Simulation summary

We ran transition-state theory on optB88-vdW//r2SCAN+rVV10 (no better than guessing on published processes) on the initial uptake of RuO4 after the inhibitor thiophene (100 Pa; a full layer wherever it stays) on clean ruthenium (0001) versus OH-terminated amorphous SiO2 (4.1 OH/nm²) (precursor pressure at the surface 10 Pa) (remark: r2SCAN+rVV10 missed its lab check on sticking probabilities; first steps on ideal surfaces, not a film's selectivity; one patch of a glass that a learned potential made; the limits are for a further step that takes 1 s or no time; the slab has a lower form; this approach missed its lab check on selectivity; uptake on Ru(0001) may be too high) and found that its lower bound on the uptake rate on Ru(0001) relative to that on SiO2 at 150 °C, as log10 is 10.1, its lower bound on the uptake rate on Ru(0001) relative to that on SiO2 at 250 °C, as log10 is 9.0, its lower bound on the uptake rate on Ru(0001) relative to that on SiO2 at 350 °C, as log10 is 8.2, its log10(uptake rate on Ru(0001) / uptake rate on SiO2) at 150 °C, upper limit is 22.2, its log10(uptake rate on Ru(0001) / uptake rate on SiO2) at 250 °C, upper limit is 21.1 and its log10(uptake rate on Ru(0001) / uptake rate on SiO2) at 350 °C, upper limit is 20.3.